{"compound": "NaAu2AlF6", "space_group": "R-3, No. 148", "method": "DFT (r2SCAN)", "remark": "doubtful", "hole mass (harmonic mean over directions) [m_e]": 4.851}
{"compound": "PdInSb", "space_group": "Fmmm", "method": "PBEsol+DMFT", "largest lasting moment of a d shell in the paramagnet [μB]": 0.014, "largest instantaneous moment of a d shell [μB]": 0.695, "mass enhancement of the quasiparticles": 1.007}